Calculated properties

Task: estimate the WC result for triclinic RbGaBr6 (space group P1) (remark: doubtful).
Answer: mean electron mass 2.16 m_e